Si–Si bond cleavage in the SiGe cluster model Si(GeH₃)₂(OH)-SiH₃ by F⁻ in aqueous solution, associative attack at 1 molar etchant, with 3 more water molecules included explicitly
functional: ωB97M-V/SMD//B3LYP-D4
remark: this method missed its lab check
E_el(reactant complex) − E_el(separated reactants): -49.5 kJ/mol
E_el(TS1, Si-F formation) − E_el(separated reactants): -35.1 kJ/mol
electronic energy of the first intermediate (adduct) relative to the separated reactants: -43.8 kJ/mol
E_el(TS2, Si–Si breaking) − E_el(separated reactants): 6.4 kJ/mol
electronic energy change from the isolated reactants to the second intermediate (bond cleaved, center bearing a new group): -7.2 kJ/mol
electronic energy of the hydrogen-transfer transition state (TS3) referenced to the infinitely separated reactants: 0.6 kJ/mol

aqueous cleavage of the Si-O bond of Si(OH)3-OC2H5 (a cluster model of deposited SiO2) by F⁻, associative attack at 1 molar etchant, with 3 more water molecules included explicitly
functional: ωB97M-V/SMD//B3LYP-D4
remark: this method missed its lab check
E_el(reactant complex) − E_el(separated reactants): -62.8 kJ/mol
E_el(TS1, Si-F formation) − E_el(separated reactants): -41.5 kJ/mol
ΔE_elec of the intermediate (adduct) vs. separated reactants: -59.3 kJ/mol
electronic energy of transition state 2, where the silicon–oxygen bond breaks and 2 hydrogen transfers occur, relative to infinitely separated reactants: -3.9 kJ/mol
ΔE_elec of the product complex vs. separated reactants: -49.1 kJ/mol

the aqueous oxidation of the Si-Ge bond of Si(GeH3)(OH)2-GeH3 (a cluster model of SiGe) by HOCl, 3 further explicit waters, etchant at 1 mol/L, multistep oxidation
functional: ωB97M-V/SMD//B3LYP-D4
remark: this method missed its lab check
E_el(reactant complex) − E_el(separated reactants): -39.5 kJ/mol
electronic energy change from the isolated reactants to the first TS (silicon–oxygen bond formation and hydrogen transfer): 9.8 kJ/mol
ΔE_elec of the intermediate (adduct) vs. separated reactants: 6.1 kJ/mol
electronic energy of the second transition state relative to the separated reactants (Ge-O forms, Si-Ge breaks and O-Cl breaks): 22.2 kJ/mol
ΔE_elec of the product complex vs. separated reactants: -464.6 kJ/mol

Si–Br bond scission by HF₂⁻(aq) in the SiH(SiH₃)₂–Br cluster representing a halogen-etched Si surface, associative attack at 1 molar etchant, with 3 more water molecules included explicitly
functional: ωB97M-V/SMD//B3LYP-D4
remark: this method missed its lab check
E_el(reactant complex) − E_el(separated reactants): -34.0 kJ/mol
electronic energy change from the isolated reactants to the first TS (silicon–fluorine bond formation and hydrogen transfer): -36.3 kJ/mol
ΔE_elec of the intermediate (adduct) vs. separated reactants: -78.4 kJ/mol
relative electronic energy of TS2 (Si-Br scission, separated reactants as zero): 6.7 kJ/mol
ΔE_elec of the product complex vs. separated reactants: -98.2 kJ/mol